compound  space group  case  theory  remark  result  observed
trirutile-type MgBi₂O₆  -  Te substitutional on Bi (TeBi), 1 in every 8 substituted  hybrid DFT (HSE06)  doubtful: it includes the strain energy of another functional's geometry  substitution energy -1.30 eV  -
Pb3Nb2O8  R-3m  -  hybrid DFT (HSE06)  -  computed band gap 4.14 eV  Pb3Nb2O8 (phase not stated): band gap 2.72 eV
BaAgBi  P4/nmm  -  DFT (r2SCAN)  -  lattice constant a 5.067 Å; lattice constant c 7.762 Å  -
SrRu₂O₆  P3̄1m  -  DFT (PBEsol)  doubtful: two programs disagree under PBEsol  reflectance at 589 nm 8.012 %; refractive index at 589 nm 1.767  -